DFT results

Within PBEsol, Co in P6_3/mmc (tensile axis ∥ [2-1-13], all other σij = 0) is found to have a volumetric strain at a tensile strain of 1% of 0.4 %, a volumetric strain at a tensile strain of 2.5% of 1.1 %, a volumetric strain at a tensile strain of 5% of 2.3 % and a volumetric strain at a tensile strain of 7.5% of 3.3 %.
HfC in Fm-3m (fully relaxed (111)[11-2] shear deformation) was studied in r2SCAN (remark: past the first instability in r2SCAN), where its relative volume change at 21% shear strain equals 3.9 %, its relative volume change at 24.5% shear strain equals 5.3 %, its relative volume change at 28% shear strain equals 6.8 %, its relative volume change at 31.5% shear strain equals 8.5 %, its relative volume change at 35% shear strain equals 10.3 % and its relative volume change at 38.5% shear strain equals 12.3 %.
Within r2SCAN, CoSi2 in Fm-3m (fluorite type, negative pressure of −2 GPa, shear on (001) toward [110], other stresses free to relax, stress and strain taken from the dilated cell) is found to have a relative volume change at 1.4% shear strain of 0.0 %, a relative volume change at 3.5% shear strain of 0.0 %, a relative volume change at 7% shear strain of 0.1 % and a relative volume change at 10.5% shear strain of 0.3 %.
Within r2SCAN, Ni3Sn4 in C2/m (Ni3Sn4-type structure, axes b < c < a, β = 105°, in shear on (100) along [010], other stresses relaxed) is found to have a relative volume change at 1.4% shear strain of 0.0 %, a relative volume change at 3.5% shear strain of 0.1 %, a relative volume change at 7% shear strain of 0.3 %, a relative volume change at 10.5% shear strain of 0.6 %, a relative volume change at 14% shear strain of 1.1 % and a relative volume change at 17.5% shear strain of 1.8 %.
HfS2 in P-3m1 (1T, shear along [-1100] on (0001), with the other stress components fully relaxed) was studied in r2SCAN+rVV10 (remark: the indices depend on the axes' setting, which may be turned 180° about c from the usual one), where its relative volume change at 1.4% shear strain equals 0.0 %, its relative volume change at 3.5% shear strain equals 0.3 %, its relative volume change at 7% shear strain equals 1.1 %, its relative volume change at 10.5% shear strain equals 2.4 %, its relative volume change at 12.2% shear strain equals 3.1 % and its relative volume change at 14% shear strain equals 3.9 %.
NbN in Fm-3m (compressive loading in the [110] direction, uniaxial stress state) was studied in r2SCAN (remark: in r2SCAN the structure is unstable, or nearly so, even before it's strained), where its volumetric strain (expansion positive) under 0.8% compressive strain equals -0.2 %, its volumetric strain (expansion positive) under 2% compressive strain equals -0.5 %, its volumetric strain (expansion positive) under 4% compressive strain equals -1.1 %, its volumetric strain (expansion positive) under 5% compressive strain equals -1.3 %, its volumetric strain (expansion positive) under 6% compressive strain equals -1.5 % and its volumetric strain (expansion positive) under 6.5% compressive strain equals -1.4 %.
Within r2SCAN, ZrN in Fm-3m (compressive loading in the [110] direction, uniaxial stress state) (remark: past the first instability in r2SCAN) is found to have a volumetric strain (expansion positive) under 22% compressive strain of -11.5 %, a volumetric strain (expansion positive) under 24% compressive strain of -12.5 %, a volumetric strain (expansion positive) under 26% compressive strain of -12.8 %, a volumetric strain (expansion positive) under 28% compressive strain of -13.2 %, a volumetric strain (expansion positive) under 28.5% compressive strain of -12.9 % and a volumetric strain (expansion positive) under 29% compressive strain of -13.1 %.
Within r2SCAN, an ordered substitutional alloy with In occupying 1/16 of the Ge sites in Ge in Fd-3m (F-43m Ge15In cell, zero net charge, [111] tensile loading, transverse and shear stresses relaxed) is found to have a volumetric strain at a tensile strain of 1% of 0.5 %, a volumetric strain at a tensile strain of 2.5% of 1.4 %, a volumetric strain at a tensile strain of 5% of 3.0 %, a volumetric strain at a tensile strain of 7.5% of 4.8 %, a volumetric strain at a tensile strain of 10% of 6.7 % and a volumetric strain at a tensile strain of 12.5% of 8.6 %.
Within r2SCAN, an ordered substitutional alloy with Ti occupying 1/16 of the Mo sites in Mo in Im-3m (Mo15Ti (Pm-3m), neutral cell, [100] uniaxial tension with lateral and shear stresses relaxed) is found to have a volumetric strain at a tensile strain of 15% of 6.0 % and a volumetric strain at a tensile strain of 17.5% of 6.2 %.
NiGe in Pnma (MnP-type phase, lattice parameters b < a < c, shear deformation in the (101)[010] system with relaxation of the other stresses) was studied in r2SCAN (remark: the structure may change to another form before the highest stress), where its relative volume change at 11.4% shear strain equals 1.6 %, its relative volume change at 12.2% shear strain equals 1.8 %, its relative volume change at 14% shear strain equals 2.0 %, its relative volume change at 17.5% shear strain equals 2.4 %, its relative volume change at 19.9% shear strain equals 2.6 % and its relative volume change at 20.6% shear strain equals 2.6 %.
Within r2SCAN, BaTiO3 in P4mm (tetragonal perovskite structure, shear on the (010) plane in the [101] direction, all other stress components relaxed) (remark: in r2SCAN the structure is unstable, or nearly so, even before it's strained; the structure may change to another form before the highest stress) is found to have a relative volume change at 1.92% shear strain of 0.5 %, a relative volume change at 2.4% shear strain of 0.5 %, a relative volume change at 3.5% shear strain of 0.7 %, a relative volume change at 7% shear strain of 1.5 %, a relative volume change at 10.5% shear strain of 2.9 % and a relative volume change at 14% shear strain of 5.1 %.
TiN in Fm-3m (tensile axis ∥ [221], all other σij = 0) was studied in r2SCAN (remark: past the first instability in r2SCAN), where its volumetric strain at a tensile strain of 12.5% equals 7.0 %.
Al3Sc in Pm-3m (L1_2 structure, uniaxial tension along [211], all other stress components relaxed) was studied in r2SCAN, where its volumetric strain at a tensile strain of 15% equals 9.9 %.
Within r2SCAN, CdS in F-43m (in shear on (111) along [11-2], other stresses relaxed) is found to have a relative volume change at 21% shear strain of -2.0 %, a relative volume change at 24.5% shear strain of -2.8 %, a relative volume change at 28% shear strain of -3.6 %, a relative volume change at 31.5% shear strain of -4.6 %, a relative volume change at 35% shear strain of -5.6 % and a relative volume change at 38.5% shear strain of -6.7 %.
Within r2SCAN, Si3N4 in P31c (α-Si3N4-type, tension along [10-10] under uniaxial stress) is found to have a volumetric strain at a tensile strain of 15% of 9.0 %, a volumetric strain at a tensile strain of 17.5% of 10.9 % and a volumetric strain at a tensile strain of 18.8% of 11.9 %.
Within r2SCAN, TaN in P-62m (ε structure, shear loading along [0001] on (01-10), remaining stress components relaxed to zero) (remark: past the first instability in r2SCAN) is found to have a relative volume change at 21% shear strain of 3.3 %, a relative volume change at 24.5% shear strain of 4.3 %, a relative volume change at 28% shear strain of 5.3 % and a relative volume change at 31.5% shear strain of 6.1 %.
CoAl in Pm-3m (in shear on (001) along [100], other stresses relaxed) was studied in r2SCAN (remark: run without spin, though a magnetic state lies lower at the highest stress), where its relative volume change at 21% shear strain equals 3.5 %, its relative volume change at 24.5% shear strain equals 4.8 %, its relative volume change at 28% shear strain equals 6.2 %, its relative volume change at 31.5% shear strain equals 7.7 % and its relative volume change at 35% shear strain equals 9.3 %.
Within r2SCAN, MoP in P-6m2 (structure type WC, shear plane (0001), shear direction [2-1-10], other σij = 0) (remark: past the first instability in r2SCAN) is found to have a relative volume change at 24.5% shear strain of 4.6 %, a relative volume change at 28% shear strain of 5.6 % and a relative volume change at 31.5% shear strain of 6.7 %.
KTaO3 in Pm-3m (cubic perovskite, (110)[1-10] shear, remaining stress components relaxed) was studied in r2SCAN (remark: past the first instability in r2SCAN), where its relative volume change at 21% shear strain equals 5.5 %, its relative volume change at 24.5% shear strain equals 7.2 %, its relative volume change at 28% shear strain equals 8.8 %, its relative volume change at 31.5% shear strain equals 10.6 %, its relative volume change at 35% shear strain equals 12.3 % and its relative volume change at 38.5% shear strain equals 14.0 %.
Within r2SCAN, NbAl3 in I4/mmm (D0₂₂, [111] uniaxial-stress tension (transverse and shear stresses zero)) is found to have a volumetric strain at a tensile strain of 1% of 0.7 %, a volumetric strain at a tensile strain of 2.5% of 1.7 %, a volumetric strain at a tensile strain of 5% of 3.5 %, a volumetric strain at a tensile strain of 7.5% of 5.4 %, a volumetric strain at a tensile strain of 10% of 7.2 % and a volumetric strain at a tensile strain of 12.5% of 8.9 %.
Within PBEsol, Ni in Fm-3m (fully relaxed (001)[110] shear deformation) (remark: past the first instability in PBEsol) is found to have a relative volume change at 17.5% shear strain of 2.2 %, a relative volume change at 21% shear strain of 3.0 %, a relative volume change at 24.5% shear strain of 3.8 % and a relative volume change at 28% shear strain of 4.4 %.
W in Pm-3n (A15-type, [100] tensile loading, transverse and shear stresses relaxed) was studied in r2SCAN (remark: past the first instability in r2SCAN), where its volumetric strain at a tensile strain of 30% equals 17.1 %, its volumetric strain at a tensile strain of 32.5% equals 18.7 %, its volumetric strain at a tensile strain of 35% equals 20.3 %, its volumetric strain at a tensile strain of 37.5% equals 21.9 % and its volumetric strain at a tensile strain of 40% equals 23.5 %.
Within r2SCAN, Mo3Al in Pm-3n (structure type Cr3Si, shear plane (001), shear direction [010], other σij = 0) is found to have a relative volume change at 1.4% shear strain of 0.0 %, a relative volume change at 3.5% shear strain of 0.1 %, a relative volume change at 7% shear strain of 0.2 %, a relative volume change at 10.5% shear strain of 0.5 %, a relative volume change at 14% shear strain of 0.8 % and a relative volume change at 17.5% shear strain of 1.2 %.
RuSi in Pm-3m (under a constant hydrostatic pressure of 8 GPa, in shear on (110) along [001], other stresses relaxed, stress and strain counted from the hydrostatic state) was studied in r2SCAN, where its relative volume change at 1.4% shear strain equals 0.0 %, its relative volume change at 3.5% shear strain equals 0.1 %, its relative volume change at 7% shear strain equals 0.4 % and its relative volume change at 10.5% shear strain equals 0.9 %.
Within r2SCAN, ZrSi2 in Cmcm (C49 phase (c < a < b setting), uniaxial tension along [001], lateral stresses relaxed) (remark: past the first instability in r2SCAN) is found to have a volumetric strain at a tensile strain of 10% of 4.8 %, a volumetric strain at a tensile strain of 12.5% of 6.2 %, a volumetric strain at a tensile strain of 15% of 7.5 %, a volumetric strain at a tensile strain of 17.5% of 9.3 %, a volumetric strain at a tensile strain of 20% of 10.7 % and a volumetric strain at a tensile strain of 22.5% of 12.0 %.
LiF in Fm-3m (tensile axis ∥ [110], all other σij = 0) was studied in r2SCAN (remark: past the first instability in r2SCAN), where its volumetric strain at a tensile strain of 30% equals 22.7 %, its volumetric strain at a tensile strain of 32.5% equals 25.0 % and its volumetric strain at a tensile strain of 35% equals 27.4 %.
Within r2SCAN, CoSi in P213 (B20 structure, in tension along [100], other stresses relaxed) is found to have a volumetric strain at a tensile strain of 1% of 0.5 %, a volumetric strain at a tensile strain of 2.5% of 1.1 %, a volumetric strain at a tensile strain of 5% of 2.4 %, a volumetric strain at a tensile strain of 7.5% of 3.6 %, a volumetric strain at a tensile strain of 10% of 4.9 % and a volumetric strain at a tensile strain of 12.5% of 6.3 %.